First-principles data

Task: estimate the r2SCAN+rVV10 result for a surface O atom (bonded to H, and to Si of the adsorbate; donating an H bond to O; 1.2 Å below the adsorbate-free surface's top heavy atom) beside reacted SiH2 (turned into H3OSi (with OH from the slab, on Al)) on a-Al₂O₃ functionalized with OH at 7.2 groups/nm² (adsorption density 0.90 nm⁻²) (remark: one small patch, and a learned potential made the glass; the surface is metastable, as it has a lower form; other products may be lower).
Answer: bond length O-H 0.97 Å, bond length O-Si (to the adsorbate) 1.70 Å and hydrogen-bond length from H to its acceptor (donated to O) 2.14 Å

Task: estimate the r2SCAN + T-matrix and Boltzmann transport result for C on O's site in MgO in Fm-3m (charge -2, no free-carrier scattering, 1e20 defects/cm³, 300 K, relaxation-time approximation) (remark: this method missed its lab check on dopants that give free carriers; the defect's scattering is probably a little low).
Answer: phonon frequency (below which 50% of the heat is carried) 5.9 THz and phonon mean free path (below which 50% of the heat is carried) 42 nm

Q: What does optB88-vdW//rev-vdW-DF2 give for the reaction AlCpI* → Al(Cp)* + I* on Al/Sc-terminated Al3Sc(111) (remark: this method puts whole depositions too far uphill)?
A: The reaction energy (each species adsorbed separately) is -0.14 eV.

Task: estimate the transition-state theory on optB88-vdW//r2SCAN+rVV10 result for the reaction Ru(tmm)(CO)3 → C7H5O3Ru* + H* (by C-H scission; Ru(tmm)(CO)3 = tricarbonyl(trimethylenemethane)ruthenium) at a full inhibitor layer of ethanol (bound by EtOH → C2H5O* + ½ H2; 5.9 per nm²) on clean Mo(110) (1.54 nm² surface unit cell, gas-phase pressure of 10 Pa) (remark: not checked against measurements; an unconfirmed saddle; the inhibitors move aside, over an unknown barrier; with estimated vibrations).
Answer: Arrhenius activation energy of the reaction from the adsorbed state (250 °C) 0.67 eV, log10 of the rate constant of the reaction from the adsorbed state in s⁻¹ (250 °C) 4.2, log10 of the reverse rate constant in s⁻¹ (250 °C) 6.1 and log10 of the reaction probability per collision (250 °C) -9.2